First-principles data

gas-phase reaction ZnCl2 → ZnCl + Cl by r2SCAN-D4//PBE0-D3(BJ) => reaction enthalpy Δ_rH at T = 298 K 426.3 kJ mol⁻¹
gas-phase reaction Al(CH3CH(CH2)CH3)2(acac) → Al(CH3CH(CH2)CH3)(acac)(CH3) + CH3CHCH2, acac: acetylacetonate by ωB97M-V//PBE0-D3(BJ) (remark: not checked against measurements) => reaction enthalpy Δ_rH at T = 298 K 80.2 kJ mol⁻¹
gas-phase reaction SiF3(NHtBu) → SiF3(NH2) + Me2C=CH2 by CCSD(T)//PBE0-D3(BJ) (remark: not checked against measurements) => reaction enthalpy ΔH_r at T = 298 K 64.0 kJ mol⁻¹
the gas-phase reaction CH3N(CH3)CHO → CH3N(CH2)CHO + H by rev-vdW-DF2//PBE0-D3(BJ) (remark: not checked against measurements) => reaction enthalpy Δ_rH at T = 298 K 379.7 kJ mol⁻¹
gas-phase reaction Hf(CH3O)3Cp + SiH3OH → Hf(OSiH3)(CH3O)3 + CpH, second reactant: a molecular model of a lone silanol, in its smallest model; surface modeled: silica by r2SCAN-D4//ωB97X-D3(BJ) (remark: not checked against measurements) => enthalpy change of the reaction at 298 K -18.0 kJ mol⁻¹
gas-phase reaction TiHCl3 → TiCl2 + HCl by ωB97M(2)//PBE0-D3(BJ) (remark: not checked against measurements) => reaction enthalpy ΔH_r at T = 298 K 217.6 kJ mol⁻¹
the gas-phase ligand exchange Al(CH3)2Cl + SiH3N(CH3)2 → Al(N(CH3)2)(CH3)2 + SiH3Cl by r2SCAN-D4//ωB97X-D3(BJ) (remark: not checked against measurements) => enthalpy change of the reaction at 298 K 32.4 kJ mol⁻¹
gas-phase reaction SiH3Cl → SiH3 + Cl by RPBE//PBE0-D3(BJ) (remark: not checked against measurements) => reaction enthalpy Δ_rH at T = 298 K 420.2 kJ mol⁻¹
the gas-phase ligand exchange MoF6 + AlI3 → MoF5I + AlFI2 by PBE0-D3(BJ)//ωB97X-D3(BJ) (remark: not checked against measurements) => enthalpy change of the reaction at 298 K 5.8 kJ mol⁻¹
the gas-phase ligand exchange Pt(MeCp)(CH3)3 + Al(CH3)2Cl → Pt(MeCp)(CH3)2Cl + Al(CH3)3 by PW6B95-D3(BJ)//ωB97X-D3(BJ) (remark: not checked against measurements) => enthalpy change of the reaction at 298 K 96.5 kJ mol⁻¹
the gas-phase reaction Cu(acac) + H2O → Cu(OH) + Hacac, acac: acetylacetonato by CCSD(T)//PBE0-D3(BJ) (remark: not checked against measurements; a large T1 diagnostic) => reaction enthalpy ΔH_r at T = 298 K 130.8 kJ mol⁻¹
gas-phase reaction CHCCHCHCHO → CHCCHCHCO + H by PBE0-D3(BJ) => reaction enthalpy Δ_rH at T = 298 K 323.9 kJ mol⁻¹, reaction entropy ΔS at T = 298 K and p = 1 bar 122 J/(mol K)
gas-phase reaction Al(C2H5)Cl2 → AlCl2 + C2H5 by ωB97M(2)//PBE0-D3(BJ) (remark: not checked against measurements) => reaction enthalpy Δ_rH at T = 298 K 330.8 kJ mol⁻¹
gas-phase reaction Al(iPr-amd)(C2H5)2 → Al(iPr-amd) + CH3CH2CH2CH3, iPr-amd: N,N'-diisopropylacetamidinate by optB88-vdW//PBE0-D3(BJ) (remark: not checked against measurements) => reaction enthalpy Δ_rH at T = 298 K 152.8 kJ mol⁻¹
gas-phase protolysis WH2Cp2 + HCl → WHCp2Cl + H2 by ωB97M-V//ωB97X-D3(BJ) (remark: this method missed its lab check on transition metals' reaction enthalpies) => enthalpy change of the reaction at 298 K -53.7 kJ mol⁻¹, reaction Gibbs free energy (T = 100 °C, p = 1 bar) -45.2 kJ mol⁻¹, reaction Gibbs free energy (T = 200 °C, p = 1 bar) -43.0 kJ mol⁻¹, reaction Gibbs free energy (T = 300 °C, p = 1 bar) -41.1 kJ mol⁻¹, reaction Gibbs free energy (T = 400 °C, p = 1 bar) -39.3 kJ mol⁻¹
gas-phase reaction WOCl4 + SiH3N(CH3)2 → WO(N(CH3)2)Cl3 + SiH3Cl by ωB97M-V//ωB97X-D3(BJ) (remark: not checked against measurements) => enthalpy change of the reaction at 298 K -69.2 kJ mol⁻¹, reaction Gibbs free energy (T = 100 °C, p = 1 bar) -68.0 kJ mol⁻¹, reaction Gibbs free energy (T = 200 °C, p = 1 bar) -67.2 kJ mol⁻¹, reaction Gibbs free energy (T = 300 °C, p = 1 bar) -66.3 kJ mol⁻¹, reaction Gibbs free energy (T = 400 °C, p = 1 bar) -65.3 kJ mol⁻¹
gas-phase reaction SnMe3(NHEt) → SnHMe3 + HN=CHMe by PBE0-D3(BJ) (remark: not checked against measurements) => reaction enthalpy ΔH_r at T = 298 K 92.6 kJ mol⁻¹, reaction entropy ΔS_r (298 K, 1 bar) 152 J/(mol K)
gas-phase reaction MoO2Br2 + SiCl(OSiH3)3 → MoO2BrCl + SiBr(OSiH3)3, second reactant: a molecular model of a chloride; surface modeled: silica by ωB97M-V//ωB97X-D3(BJ) (remark: not checked against measurements) => enthalpy change of the reaction at 298 K 10.8 kJ mol⁻¹, reaction Gibbs free energy (T = 100 °C, p = 1 bar) 11.9 kJ mol⁻¹, reaction Gibbs free energy (T = 200 °C, p = 1 bar) 11.9 kJ mol⁻¹, reaction Gibbs free energy (T = 300 °C, p = 1 bar) 11.9 kJ mol⁻¹, reaction Gibbs free energy (T = 400 °C, p = 1 bar) 11.9 kJ mol⁻¹
gas-phase addition reaction of MoO2Br2 with N2H4 giving MoO(NH2NH)(OH)Br2 by CCSD(T)//ωB97X-D3(BJ) (remark: not checked against measurements) => enthalpy change of the reaction at 298 K -38.5 kJ mol⁻¹
the gas-phase reaction Si(NMe2)3(NEtMe) → SiH(NMe2)3 + MeN=CHMe by CCSD(T)//PBE0-D3(BJ) (remark: not checked against measurements) => reaction enthalpy ΔH_r at T = 298 K 145.4 kJ mol⁻¹
gas-phase reaction Rh(EtCp)(cod) + H2 → RhH(cod) + EtCpH, cod: 1,5-cyclooctadiene by PBE0-D3(BJ) (remark: not checked against measurements) => reaction enthalpy ΔH_r at T = 298 K 205.5 kJ mol⁻¹, reaction entropy ΔS_r (298 K, 1 bar) 84 J/(mol K)
gas-phase ligand-exchange reaction RhCl3 + Al(CH3)3 → Rh(CH3)Cl2 + Al(CH3)2Cl by PBE0-D3(BJ)//ωB97X-D3(BJ) (remark: not checked against measurements; a ground state's spin is unsure) => enthalpy change of the reaction at 298 K -168.7 kJ mol⁻¹
gas-phase oxygen transfer Ir(acac)(CO)2 + N2O → IrO(acac)(CO)2 + N2, acac: acetylacetonate by PBE0-D3(BJ)//ωB97X-D3(BJ) (remark: the same calculation in ωB97M-V missed its lab check on transition metals' reaction enthalpies) => enthalpy change of the reaction at 298 K 57.0 kJ mol⁻¹
gas-phase reaction LaCp3 + NH3 → LaCp2(NH2) + CpH by r2SCAN-D4//PBE0-D3(BJ) (remark: not checked against measurements) => reaction enthalpy ΔH_r at T = 298 K 128.6 kJ mol⁻¹
the gas-phase reaction W(OEt)6 → WH(OEt)5 + MeCHO by ωB97M-V//PBE0-D3(BJ) (remark: not checked against measurements) => reaction enthalpy ΔH_r at T = 298 K 157.4 kJ mol⁻¹, free energy change ΔG for the reaction at 298 K, 1 bar 102 kJ mol⁻¹, free energy change ΔG for the reaction at 500 K, 1 bar 62 kJ mol⁻¹, free energy change ΔG for the reaction at 700 K, 1 bar 24 kJ mol⁻¹
gas-phase reaction Ca(dmap)2 + H2O → Ca(OH)(dmap) + Hdmap, dmap: 1-dimethylamino-2-propoxo by ωB97M-V//PBE0-D3(BJ) (remark: not checked against measurements) => reaction enthalpy ΔH_r at T = 298 K 47.6 kJ mol⁻¹, free energy change ΔG for the reaction at 298 K, 1 bar 35 kJ mol⁻¹, free energy change ΔG for the reaction at 500 K, 1 bar 24 kJ mol⁻¹, free energy change ΔG for the reaction at 700 K, 1 bar 14 kJ mol⁻¹
gas-phase reaction Al(C2H5)2(CH3) → Al(C2H5)(CH2)(CH3) + CH3 by rev-vdW-DF2//PBE0-D3(BJ) (remark: not checked against measurements) => reaction enthalpy Δ_rH at T = 298 K 339.3 kJ mol⁻¹
gas-phase reaction SiH2(NHtBu)2 + NH3 → SiH(NH2)(NHtBu)2 + H2 by r2SCAN-D4//PBE0-D3(BJ) => reaction enthalpy ΔH_r at T = 298 K -58.7 kJ mol⁻¹
gas-phase reaction RhCl(cod) + SiH4 → RhH(cod) + SiH3Cl, cod: 1,5-cyclooctadiene by ωB97M-V//PBE0-D3(BJ) (remark: not checked against measurements) => reaction enthalpy ΔH_r at T = 298 K 49.8 kJ mol⁻¹, free energy change ΔG for the reaction at 298 K, 1 bar 45 kJ mol⁻¹, free energy change ΔG for the reaction at 500 K, 1 bar 41 kJ mol⁻¹, free energy change ΔG for the reaction at 700 K, 1 bar 37 kJ mol⁻¹
the gas-phase reaction Ti(OMe)3(OEt) → Ti(OH)(OMe)3 + C2H4 by ωB97M(2)//PBE0-D3(BJ) (remark: not checked against measurements) => reaction enthalpy ΔH_r at T = 298 K 67.1 kJ mol⁻¹
gas-phase reaction TeHBr → Te + HBr by ωB97M-V//PBE0-D3(BJ) (remark: not checked against measurements; spin-orbit coupling is treated only roughly) => reaction enthalpy ΔH_r at T = 298 K 108.4 kJ mol⁻¹, free energy change ΔG for the reaction at 298 K, 1 bar 79 kJ mol⁻¹, free energy change ΔG for the reaction at 500 K, 1 bar 60 kJ mol⁻¹, free energy change ΔG for the reaction at 700 K, 1 bar 40 kJ mol⁻¹
the gas-phase reaction SiF4 → SiF3 + F by rev-vdW-DF2//PBE0-D3(BJ) => reaction enthalpy Δ_rH at T = 298 K 673.9 kJ mol⁻¹